Simulation summary

PBEsol+SOC + Landauer transport run on Σ27 (115)[1-10] symmetric tilt grain boundary in rock-salt HfN (remark: the same calculation in r2SCAN missed its lab check on pure metals' clean boundaries) finished: specific resistance = 2.19 fΩ m², R̄ = 70.1 %, specific Landauer conductance (per unit area) = 0.3200 ×10¹⁵ S/m²
r2SCAN + Landauer transport run on Σ7 (321)[-111] symmetric tilt grain boundary in bcc Mo (remark: this method missed its lab check; may not be converged) finished: specific resistance = 0.762 fΩ m², R̄ = 47.6 %, specific Landauer conductance (per unit area) = 0.6246 ×10¹⁵ S/m²
PBEsol+SOC + Landauer transport run on the Σ11 (110) twist grain boundary in bcc Ta (remark: the same calculation in r2SCAN missed its lab check) finished: specific resistance = 0.576 fΩ m², R̄ = 50.2 %, specific Landauer conductance (per unit area) = 0.8709 ×10¹⁵ S/m²
LAK + Landauer transport run on Cu/TaN/Cu trilayer of fcc Cu(111) and rock-salt TaN(001), the TaN being 4 atomic planes thick, stacking sequence from the bottom, 5:3:5 surface-cell match, coherency strain at most 2.8%, relative azimuthal rotation of close-packed rows between neighbours 14° then 14°, untwinned leads of identical orientation (remark: the same calculation in r2SCAN missed its lab check on sharp joins of pure metals; an idealized interface) finished: specific resistance = 2.67 fΩ m², R̄ = 74.8 %, specific Landauer conductance (per unit area) = 0.2804 ×10¹⁵ S/m²